cubic Ir (Fm$\bar{3}$m), adsorbed atomic C on the (111) surface, C adsorbed mid-terrace on unreconstructed vicinal (332), coordinated to 1 terrace Ir, close-packed B-type steps (triangular microfacet), terrace width 12.5 Å, one C per 8.1 Å of step by DFT (PBEsol) (remark: not checked against measurements; on a coarse k-mesh; may be a saddle) => E − E(most stable mid-terrace site) 2.03 eV
hexagonal Ru (P6$_{3}$/mmc), adsorbed atomic B on the (0001) surface, unreconstructed, with the B step (close-packed, with a triangular microfacet), on the vicinal (01-19) surface with terraces 10.5 Å wide on average, between A and B steps in turn, one B per 8.1 Å of step, with B in the terrace's middle, in an fcc hollow, bonded to 3 Ru of the terrace by DFT (PBEsol) (remark: not checked against measurements; on a coarse k-mesh; may be a saddle) => E − E(most stable mid-terrace site) 0.51 eV